Computed values

Within optPBE-vdW, CaAgZn₄ (F4̄3m) is found to have a DOS within ~0.4 eV of EF of 0.405 states/eV per atom.
Within HSE06, ordered Ge₀.₂Si₀.₈ (I4₁/amd) is found to have a theoretical smallest valence-to-conduction band gap at the same k-point of 1.069 eV.
A Mo-on-Sb substitution in Sc₂SbO₂ (I4/mmm) (sublattice concentration 1/5) was studied in r2SCAN, where its DOS within ~0.4 eV of EF equals 0.177 states/eV per atom, its spin polarisation near the Fermi level equals 21.90 %, its total magnetization of the cell equals 2.127 Bohr magnetons and its highest spin moment of any atom equals 1.854 Bohr magnetons.
Within HSE06, a Ni-on-Zn substitution (next to 4 Ag and 8 Zn) in Ag₄Zn₅ (I4/mmm) (sublattice concentration 1/15) is found to have a DOS within ~0.4 eV of EF of 0.232 states/eV per atom.
Ag₅Al (Cmmm) was studied in SOGGA, where its DOS within ~0.2 eV of EF equals 0.298 states/eV per atom.
Within LDA, a Mn-on-Ru substitution (site 3 of 3) in Ru₅NiAl₆ (P4/mmm) (sublattice concentration 1/20) is found to have a DOS within ~0.4 eV of EF of 0.627 states/eV per atom, a spin polarisation near the Fermi level of -4.86 %, a total magnetization of the cell of 3.075 Bohr magnetons and a highest spin moment of any atom of 2.590 Bohr magnetons.
A Nb-on-Ta substitution in Zr₂TaWC₄ (P2/m) (sublattice concentration 1/4) was studied in r2SCAN, where its substitution energy equals 0.2 eV.
The (112̄0) facet of CoPd (P6̄m2) (film thickness 4.0 Å) was studied in PBEsol, where its net magnetization equals 1.1 μB per atom.
Within r2SCAN, a neutral O vacancy (site 3 of 8) in Ag2Te3Mo3O16 (C2) (24-atom cell, from the pure elements) is found to have an energy of formation of 2.9 eV.
Within r2SCAN, Ba₄Mg₄PbGe₃ (I4mm) is found to have a DOS within ~0.4 eV of EF of 0.126 states/eV per atom, a G_Hill of 23.70 GPa, a VRH Young's modulus of 57.63 GPa, an energy relative to the composition-weighted average of BaMgPb and BaMgGe in their P4/nmm forms of 14.18 meV atom⁻¹, a Poisson's ratio νH in the Hill approximation of 0.216 and a vL (polycrystal) of 3.648 km/s.
Within LDA, a Li-on-Ti substitution in tetragonal PbTiO₃ (P4mm) (sublattice concentration 1/6) (remark: doubtful) is found to have a theoretical maximum gap around the Fermi energy of 0.983 eV.
Within rev-vdW-DF2, Cu substituting for Pb in Pb2Bi2Se5 (P-3m1) (1 in 8) is found to have a theoretical maximum gap around the Fermi energy of 0.471 eV and a theoretical gap between the highest occupied and lowest unoccupied levels of 0.000 eV.